Compound  System  Method  Remark  Initial-state zinc 1s core-electron binding energy minus its mean value in the film without defects [eV]  Zn 1s BE shift (initial state only, same atom, defective minus pristine) [eV]
amorphous In-Ga-Zn oxide (In:Ga:Zn = 1:4:1)  Zn atom (bonded to 4 O; 3.38 Å from the defect) at an O vacancy holding two H (charge 0; as two H on metals; the missing O was bonded to 3 Ga and 1 Zn; nearest metals Ga at 1.7 Å, Ga at 2.0 Å, Ga at 2.4 Å, Zn at 2.7 Å and Ga at 3.5 Å)  r2SCAN meta-GGA  not checked against measurements; a learned potential made the glass; with the core hole its sign may differ  -0.01  -0.26
a-GaZnO (Ga:Zn = 1:5)  Zn atom (bonded to 4 O; 3.16 Å from the defect) at an O vacancy with one H 2.4 Å away (charge -1; as H on metal; the missing O was bonded to 4 Zn; the metals nearest to the vacant site are Zn at 1.6 Å, Zn at 1.6 Å, Zn at 1.8 Å, Zn at 2.3 Å and Zn at 3.2 Å)  r2SCAN meta-GGA  not checked against measurements; a learned potential made the glass; the structure isn't a minimum in HSE06; it may ionize in a larger cell; metals trap two of the electrons, and in HSE06 such forms are almost never as stable as charge +1; without the cell's charged background, about 0.2 eV higher per unit of positive charge; with the core hole its sign may differ  -0.55  0.14
amorphous multicomponent oxide with In, Ga and Zn cations in a mole ratio of 1:1:2  Zn atom (bonded to 4 O; 3.97 Å from the defect) at interstitial H (charge +1; as a hydroxyl; nearest metals Ga at 2.5 Å, Zn at 2.6 Å, Ga at 2.7 Å, In at 2.7 Å and In at 2.8 Å)  r2SCAN meta-GGA  not checked against measurements; a learned potential made the glass; includes a lasting rearrangement of the glass; without the cell's charged background, about 0.2 eV higher per unit of positive charge; with the core hole its sign may differ  -0.16  0.11
amorphous InGaZnO4 of low density (5.24 g/cm³)  Zn atom (bonded to 4 O; 3.18 Å from the defect) at interstitial H (charge +1; as a hydroxyl; nearest metals Zn at 2.4 Å, Zn at 2.4 Å, Zn at 2.7 Å, In at 2.8 Å and Ga at 2.9 Å)  r2SCAN meta-GGA  not checked against measurements; a learned potential made the glass; includes a lasting rearrangement of the glass; without the cell's charged background, about 0.2 eV higher per unit of positive charge; with the core hole its sign may differ  -0.17  0.28
a-GaZnO (Ga:Zn = 1:2)  Zn atom (bonded to 5 O; to 4 O without the defect; 3.91 Å from the defect) at interstitial H (charge -1; as H on metal; nearest metals Ga at 1.5 Å, Ga at 2.6 Å, Zn at 2.9 Å, Zn at 3.0 Å and Ga at 3.1 Å)  r2SCAN meta-GGA  not checked against measurements; a learned potential made the glass; usually not the lowest form at this charge; includes a lasting rearrangement of the glass; without the cell's charged background, about 0.2 eV higher per unit of positive charge; with the core hole its sign may differ  0.02  0.16
amorphous In-Ga-Zn oxide (In:Ga:Zn = 1:3:6)  Zn atom (bonded to 4 O; 2.61 Å from the defect) at an O vacancy with one H 2.9 Å away (charge -1; as H on metal; the missing O was bonded to 1 Ga and 2 Zn; the metals nearest to the vacant site are Ga at 1.5 Å, Zn at 1.7 Å, Zn at 1.8 Å, Zn at 2.7 Å and Ga at 3.3 Å)  r2SCAN meta-GGA  not checked against measurements; a learned potential made the glass; metals trap two of the electrons, and in HSE06 such forms are almost never as stable as charge +1; without the cell's charged background, about 0.2 eV higher per unit of positive charge; with the core hole its sign may differ  -0.15  -0.29
amorphous Ga-Zn oxide (Ga:Zn = 5:1)  Zn atom (bonded to 4 O; 2.87 Å from the defect) at interstitial H (charge +1; as a hydroxyl; nearest metals Ga at 2.4 Å, Ga at 2.4 Å, Ga at 2.8 Å, Zn at 2.9 Å and Ga at 3.0 Å)  r2SCAN meta-GGA  not checked against measurements; a learned potential made the glass; without the cell's charged background, about 0.2 eV higher per unit of positive charge; with the core hole its sign may differ  0.15  0.18
a-InZnO (In:Zn = 1:5)  Zn atom (with a share of the trapped electrons; neighbours O at 2.01, 2.07 and 2.09 Å; nearest metal Zn at 2.61 Å; 1.6 Å from the defect) at an O vacancy (charge 0; the missing O was bonded to 4 Zn; nearest metals Zn at 1.6 Å, Zn at 1.7 Å, Zn at 1.8 Å, Zn at 2.0 Å and Zn at 3.4 Å)  r2SCAN meta-GGA  not checked against measurements; a learned potential made the glass; with the core hole its sign may differ  0.85  0.96